ordered Cd0.2Mg0.8Se0.8Te0.2 (Imm2)
functional: PET-OMat-S (machine-learned potential)
Voigt–Reuss–Hill shear modulus: 15.36 GPa
Young's modulus (Voigt–Reuss–Hill average): 41.10 GPa
Poisson's ratio (Voigt–Reuss–Hill average): 0.338
polycrystalline longitudinal elastic wave velocity vl: 4.083 km s⁻¹
S-wave velocity of the polycrystalline material: 2.020 km s⁻¹
elastic Debye temperature θD: 220.2 K

TiMo (Imma)
functional: PBEsol
volume per atom: 16 Å^3/atom